Simulation summary

We ran hybrid DFT (HSE06) on Pb$_{4}$S$_{2}$SeTe [Cm] and found that its calculated E$_{gap}$ is 1.4 eV.
When the Sc-Ir compound Sc$_{4}$Ir$_{3}$ [R-3m] is calculated with hybrid DFT (HSE06), the density of states within about 0.2 eV of the Fermi energy is 0.537 states/eV per atom.